DFT results

Compound  Space group  Method  Result
LuMnCo4  F-43m, cubic  r2SCAN meta-GGA  highest magnetic moment on any atom 3.89 Bohr magnetons; volume magnetization μ0M 1.45 T; magnitude of the spin polarisation of the Fermi-level density of states 77 %; energy gain of the FM state over the most stable alternative spin configuration 107 meV per magnetic atom
Li2Ni3F12  P2  r2SCAN meta-GGA  highest magnetic moment on any atom 1.63 Bohr magnetons; volume magnetization μ0M 0.00 T; energy gain of the FM state over the most stable alternative spin configuration -9 meV per magnetic atom
Li4Fe5(PO4)6  P1, triclinic  r2SCAN+U  highest magnetic moment on any atom 4.02 Bohr magnetons; volume magnetization μ0M 0.10 T; energy gain of the FM state over the most stable alternative spin configuration -16 meV per magnetic atom
MnCoAs  Pnma, orthorhombic  r2SCAN meta-GGA  highest magnetic moment on any atom 3.75 Bohr magnetons; volume magnetization μ0M 0.00 T; magnitude of the spin polarisation of the Fermi-level density of states 0.0 %; energy gain of the FM state over the most stable alternative spin configuration -11 meV per magnetic atom